{"compound": "SiO2 on 4H-SiC(11-20)", "system": "C atom (bonded to 1 O at 1.27 Å and 2 Si at 1.88 to 1.90 Å; 2.2 Å from the defect's centre; 0.9 Å into the 4H-SiC from the interface) at a Si dangling bond (backed by three C) with added F (charge +2; at the interface) in a stack", "method": "hybrid DFT (HSE06)", "remark": "one small model of the interface; includes a wider rearrangement of the stack", "C IAO charge (ground state) [e]": -0.09}